Pd<sub>3</sub>AuP<sub>8</sub> (palladium gold phosphide) in R-3, No. 148, neutral Au on the Pd site, periodic cell with 24 atoms; BEEF-vdW; density of states N(E) averaged over approximately E<sub>F</sub> ± 0.4 eV 0.394 states/eV per atom
W<sub>10</sub>GeSi<sub>5</sub> in C2, No. 5, Al-for-Si substitution (next to 2 Ge and 8 W), 1-in-10 replacement; PBEsol; density of states N(E) averaged over approximately E<sub>F</sub> ± 0.4 eV 0.545 states/eV per atom
PdNb<sub>2</sub>S<sub>4</sub>Se<sub>2</sub> in C2/m, No. 12; vdW-DF3-opt2; density of states N(E) averaged over approximately E<sub>F</sub> ± 0.2 eV 0.175 states/eV per atom
Ti<sub>3</sub>Nb<sub>2</sub>W<sub>2</sub>N<sub>7</sub> (titanium niobium tungsten nitride) in P3m1, No. 156, Pb-for-W substitution (site 2 of 2), 12.5% Pb-doped; r2SCAN; density of states N(E) averaged over approximately E<sub>F</sub> ± 0.4 eV 0.381 states/eV per atom